First-principles data

formula  symmetry  system  method  remark  result
Hf-Sn compound HfSn2  P6222  Ti replacing Hf, 11.1% Ti doping  PBE  -  density of states within about 0.4 eV of the Fermi energy 0.427 states/eV per atom
Nb4C2PS  P-6m2  ε_biaxial = +2.4%, strain plane (0001)  r²SCAN  -  density of states within about 0.4 eV of the Fermi energy 0.373 states/eV per atom
Fe-Pt-Ni compound Fe3PtNi8  Pmmm  Co replacing Ni (site 1 of 5), 6.25% Co doping  PBEsol  -  density of states within about 0.4 eV of the Fermi energy 0.850 states/eV per atom; spin polarization P close to the Fermi level -52.38 %; total spin moment ms of the cell 29.47 μ_B; largest local magnetic moment (spin contribution) 2.900 μ_B
La7Ni3  P63mc  Pd substituting for Ni, 8.33% Pd  r²SCAN  -  density of states within about 0.4 eV of the Fermi energy 1.030 states/eV per atom
magnesium gallium phosphide MgGa2P2  P63/mmc  Y replacing Mg, 25% Y doping  PBEsol  -  density of states within about 0.4 eV of the Fermi energy 0.155 states/eV per atom
platinum silicide Pt2Si3  P63/mmc  neutral Si vacancy defect (6-fold site), calculated in a cell of 30 atoms  PBE  -  density of states within about 0.4 eV of the Fermi energy 0.307 states/eV per atom
PtFeCo5Ni  Immm  -  PBEsol  -  density of states within about 0.4 eV of the Fermi energy 1.098 states/eV per atom; spin polarization P close to the Fermi level -55.88 %; largest local magnetic moment (spin contribution) 2.753 μ_B; enthalpy of mixing ΔH_mix from the Fm-3m end members PtFeNi6 and PtFeCo6 -1.681 meV/atom
filled skutterudite LaFe4P12  -  -  PBE  doubtful  density of states within about 0.4 eV of the Fermi energy 0.302 states/eV per atom